Within vdW-DF-cx, a neutral Cu vacancy (9-fold site) in MgLaCu in P-62m (27-atom cell, from the pure elements) (remark: doubtful: it includes the strain energy of another functional's geometry) is found to have a formation energy of 0.92 eV.
GaAl6As7 in R3 was studied in HSE, where its calculated widest gap near the Fermi level equals 2.088 eV and its calculated gap between filled and empty levels equals 2.088 eV.
Within GGA-PBEsol, Rb₄BeP₂(112̄0) in R3̄m (thickness t = 11.5 Å) is found to have a surface energy of 0.29 J/m².
TaCrGe in P6̄2m was studied in r²SCAN (remark: without LO-TO splitting), where its highest zone-center phonon equals 350 cm⁻¹.
Nb₃MoCN₂ in Immm was studied in GGA-PBEsol, where its density of states within about 0.2 eV of the Fermi level equals 0.394 states/eV per atom, its shear modulus (Hill average) equals 173.0 GPa, its Young's modulus (Hill average) equals 436.0 GPa, its Poisson's ratio (Hill average) equals 0.260, its longitudinal speed of sound in a polycrystal equals 7.917 km/s and its transverse speed of sound in a polycrystal equals 4.510 km/s.
Within HSE, the Zr_{V} defect (site 1 of 2) in V₅MoSi₂ in P4̄m2 (sublattice concentration 1/20) is found to have a substitution energy of 1.64 eV.
Within r²SCAN, Cd₄SnS₃Te₂ in R3m is found to have a volume of 24.1 Å³ per atom.
Li substituting for Zn (9-fold site) in Ba2Zn2Al in C2/m (1 in 12) was studied in PET-OMAD-S (machine-learned potential), where its substitution energy equals 0.44 eV.